Formula	Symmetry	Theory	Formation energy [eV per atom]
monoclinic Tl2AuBr5	C2/m	r²SCAN+rVV10	-0.58
monoclinic Y6SiP2S3	C2/m	DFT-r2SCAN	-1.97
monoclinic Pa2PBr2	C2/m	r²SCAN+rVV10	-1.43
monoclinic Ta2PtSe4S2	C2/m	r²SCAN+rVV10	-0.85
Y3FeB7	Cmcm	DFT-r2SCAN	-0.60
AgOs(PO4)2	C2/m	DFT-r2SCAN	-1.68
rhombohedral Sc4Au3Al	R-3m	DFT-r2SCAN	-0.77
cubic CaAg4Sn12	Im-3	DFT-r2SCAN	0.05
monoclinic FrZn2Br5	P21/m	r²SCAN+rVV10	-1.24
orthorhombic Rb2BePo2	Ibam	r²SCAN+rVV10	-0.76
cubic Cu4AgBi	F-43m	DFT-r2SCAN	0.13
Hf3TiC4	Pm-3m	DFT-r2SCAN	-1.01
monoclinic Y4Fe2In5	P2/m	DFT-r2SCAN	-0.35
orthorhombic Ca8Rh3Au2	Cmmm	DFT-r2SCAN	-0.46
tetragonal Ca4Rh2Ag	I4/mmm	DFT-r2SCAN	-0.26
orthorhombic YCu3Te3	Pnnm	DFT-r2SCAN	-0.64
cubic SrCaRh4	F-43m	DFT-r2SCAN	-0.34
Y3Pd3Al2	P63/mcm	DFT-r2SCAN	-0.82
tetragonal CoGaCrO4	P4122	r²SCAN+U	-2.02
tetragonal BaNiRuP2	I-4m2	DFT-r2SCAN	-0.95
cubic Rb2ZnNiF6	Fm-3m	r²SCAN+U	-2.74
hexagonal Ca5GaAl4Si5	P-6m2	DFT-r2SCAN	-0.46
tetragonal Y3NiRh2	P4/mmm	DFT-r2SCAN	-0.68
EuDyAgS3	C2/m	DFT-r2SCAN	-1.87